According to r²SCAN+rVV10, the reaction HfCp(NMe2)3 → Hf(C5H5)(NMe2)2* + NMe2* (HfCp(NMe2)3 = (cyclopentadienyl)tris(dimethylamido)hafnium) at a full inhibitor layer of 1,3-dimethylimidazol-2-ylidene (bound by IMe → C5H7N2* + ½ H2; 3.4 per nm²), less one molecule per cell, on bare (111) face of copper (in-plane cell area 1.48 nm²) (remark: the inhibitors move aside, over an unknown barrier) has a reacting Hf-N distance at the transition state of 3.41 Å and a reacting N-Cu distance at the transition state of 2.06 Å. According to r²SCAN+rVV10, the reaction Hf(NMe2)4 → Hf(NMe2)3* + NMe2* (Hf(NMe2)4 = tetrakis(dimethylamido)hafnium) at a full inhibitor layer of aniline (bound by aniline → C6H6N* + H*; 4.5 per nm²), less one molecule per cell, on bare C54-TiSi2(001) (1.57 nm² cell) (remark: other bonds change too; the slab has a lower form) has a reacting Hf-N distance at the transition state of 3.03 Å and a reacting N-Ti distance at the transition state of 2.21 Å. At the r²SCAN+rVV10 level, the reaction N-H* + HfCl4 → N-HfCl3* + HCl at a full inhibitor layer of HCOOH (bound by HCOOH + NH2* → CHO2* + NH3; 4.3 per nm²), less one molecule per cell, on amorphous Si3N4 with 4.3 NH2 and 4.3 NH per nm² (1.16 nm² cell) (remark: one patch of a glass that a learned potential made; the slab has a lower form) shows a reacting Hf-N distance at the transition state of 2.18 Å, a reacting N-H distance at the transition state of 1.49 Å, a reacting Hf-Cl distance at the transition state of 3.94 Å and a reacting H-Cl distance at the transition state of 1.46 Å. At the r²SCAN+rVV10 level, the reaction Hf(NMe2)4 → Hf(NMe2)3* + NMe2* (Hf(NMe2)4 = tetrakis(dimethylamido)hafnium) at a full inhibitor layer of isopropanol (bound by iPrOH → C3H7O* + ½ H2; 4.0 per nm²), less one molecule per cell, on bare (110) face of tungsten (in-plane cell area 1.48 nm²) (remark: the inhibitors move aside, over an unknown barrier) shows a reacting Hf-N distance at the transition state of 3.19 Å and a reacting N-W distance at the transition state of 2.06 Å.